Calculated properties

With optB88-vdW//PBE0-D3(BJ), we obtain for the gas-phase reaction PtO2 → Pt + O2 (remark: not checked against measurements; spin-orbit coupling is treated only roughly; a ground state's spin is unsure) a reaction enthalpy at 298 K of 388.5 kJ/mol.

With PBE0-D3(BJ), we obtain for the gas-phase reaction cyclo[C(CH2CH3)CH2CH2CH2CH2CH] → cyclo[C(CH2CH3)CHCH2CH2CHCH] + H2 (remark: not checked against measurements) a reaction enthalpy at 298 K of 126.6 kJ/mol and a ΔrS at 298 K, 1 bar of 127 J/(mol K).

With CCSD(T)//PBE0-D3(BJ), we obtain for the gas-phase reaction Ti(CH3)Cl3 → TiCl3 + CH3 a reaction enthalpy at 298 K of 226.5 kJ/mol.

Calculations on the gas-phase reaction CH3CH(CH3)NC(CH3)NC(CH3)CH3 → CH3CH(CH3)NCCH2 + CH3C(CH3)NH with rev-vdW-DF2//PBE0-D3(BJ) (remark: not checked against measurements) yield a reaction enthalpy at 298 K of 124.0 kJ/mol.